Pb2Zn3S5 (R3m), at 3 GPa | optB88-vdW | cell volume per atom 24.3 Å³ per atom
Zr3TaCr8 (R3m) | PBEsol | cell volume per atom 14.3 Å³ per atom
hafnium tantalum phosphide (HfTa6P4) (P-6m2, no. 187) | PBEsol | cell volume per atom 15.9 Å³ per atom
tetradymite-type Bi2Te2Se | MACE-MPA-0+D3(BJ) (machine-learned potential) | cell volume per atom 32.1 Å³ per atom
MgRuGa intermetallic (Amm2, no. 38) | r²SCAN | cell volume per atom 14.8 Å³ per atom
chromium titanium hafnium nitride (CrTi5HfN7) (R3m, no. 160) | r²SCAN | cell volume per atom 9.7 Å³ per atom
Ba2LiAuIn4 intermetallic (Amm2, no. 38) | PET-OMat-S (machine-learned potential) | cell volume per atom 29.9 Å³ per atom
Y5Si2O12 (C2/m) | PBEsol | cell volume per atom 12.0 Å³ per atom